DFT-PBEsol run on BaCu2Si (#194) finished: elastic constant C33 = 106.6 GPa, elastic constant C44 = 11.57 GPa, Poisson's ratio (Hill average) = 0.302
DFT-PBEsol run on CoSn8 (P-62m) finished: elastic constant C33 = 75.32 GPa, elastic constant C44 = 13.96 GPa, Poisson's ratio (Hill average) = 0.414, longitudinal speed of sound in a polycrystal = 3.003 km/s, transverse speed of sound in a polycrystal = 1.149 km/s, elastic Debye temperature = 133.8 K
DFT-PBEsol run on TaTi3Mo2 (P4/mmm) finished: elastic constant C33 = 213.1 GPa, elastic constant C44 = 23.17 GPa, Poisson's ratio (Hill average) = 0.393, longitudinal speed of sound in a polycrystal = 4.903 km/s, transverse speed of sound in a polycrystal = 2.061 km/s, elastic Debye temperature = 274.3 K
DFT-PBEsol run on V7Si (#139) finished: elastic constant C33 = 278.9 GPa, elastic constant C44 = 48.22 GPa, Poisson's ratio (Hill average) = 0.372, longitudinal speed of sound in a polycrystal = 6.633 km/s, transverse speed of sound in a polycrystal = 2.994 km/s, elastic Debye temperature = 429.4 K
DFT-PBEsol run on BaScP (#129) finished: elastic constant C33 = 25.99 GPa, elastic constant C44 = 5.48 GPa, Poisson's ratio (Hill average) = 0.279
DFT-PBEsol run on Hf4GaGeC2 (#187) finished: elastic constant C33 = 279.8 GPa, elastic constant C44 = 114.5 GPa, Poisson's ratio (Hill average) = 0.220, longitudinal speed of sound in a polycrystal = 5.103 km/s, transverse speed of sound in a polycrystal = 3.057 km/s, elastic Debye temperature = 402.1 K
DFT-PBEsol run on Ir2B3 (#194) finished: elastic constant C33 = 821.0 GPa, elastic constant C44 = 130.5 GPa, Poisson's ratio (Hill average) = 0.329, longitudinal speed of sound in a polycrystal = 5.810 km/s, transverse speed of sound in a polycrystal = 2.934 km/s, elastic Debye temperature = 454.1 K
DFT-PBEsol run on Ba4CaZn (P4/mmm) finished: elastic constant C33 = 19.13 GPa, elastic constant C44 = 10.51 GPa, Poisson's ratio (Hill average) = 0.232, longitudinal speed of sound in a polycrystal = 2.495 km/s, transverse speed of sound in a polycrystal = 1.474 km/s, elastic Debye temperature = 135.6 K
DFT-PBEsol run on SrAuP (P-6m2) finished: elastic constant C33 = 89.13 GPa, elastic constant C44 = 34.26 GPa, Poisson's ratio (Hill average) = 0.267, longitudinal speed of sound in a polycrystal = 4.027 km/s, transverse speed of sound in a polycrystal = 2.271 km/s, elastic Debye temperature = 266.5 K
DFT-PBEsol run on Sc5Ag4Al (#123) finished: elastic constant C33 = 115.6 GPa, elastic constant C44 = 55.87 GPa, Poisson's ratio (Hill average) = 0.319, longitudinal speed of sound in a polycrystal = 4.862 km/s, transverse speed of sound in a polycrystal = 2.508 km/s, elastic Debye temperature = 311.7 K
DFT-PBEsol run on YTi2Co3 (#123) finished: elastic constant C33 = 263.7 GPa, elastic constant C44 = 42.06 GPa, Poisson's ratio (Hill average) = 0.340, longitudinal speed of sound in a polycrystal = 5.656 km/s, transverse speed of sound in a polycrystal = 2.784 km/s, elastic Debye temperature = 384.4 K
DFT (LDA) run on ScAsO3 (#160) finished: elastic constant C33 = 104.1 GPa, elastic constant C44 = 25.66 GPa, Poisson's ratio (Hill average) = 0.348, longitudinal speed of sound in a polycrystal = 5.996 km/s, transverse speed of sound in a polycrystal = 2.896 km/s, elastic Debye temperature = 403.7 K
DFT-PBEsol run on Y2AgSn (#123) finished: elastic constant C33 = 86.43 GPa, elastic constant C44 = 41.18 GPa, Poisson's ratio (Hill average) = 0.344
DFT-PBEsol run on La2PtAl6Si4 (#166) finished: elastic constant C33 = 150.1 GPa, elastic constant C44 = 45.81 GPa, Poisson's ratio (Hill average) = 0.275, longitudinal speed of sound in a polycrystal = 5.683 km/s, transverse speed of sound in a polycrystal = 3.165 km/s, elastic Debye temperature = 384.7 K
DFT-PBEsol run on Ca3Mg4 (P63/m) finished: elastic constant C33 = 48.69 GPa, elastic constant C44 = 12.05 GPa, Poisson's ratio (Hill average) = 0.407
DFT-PBEsol run on YZnNiGe2 (#119) finished: elastic constant C33 = 198.9 GPa, elastic constant C44 = 59.47 GPa, Poisson's ratio (Hill average) = 0.286, longitudinal speed of sound in a polycrystal = 5.107 km/s, transverse speed of sound in a polycrystal = 2.797 km/s, elastic Debye temperature = 365.4 K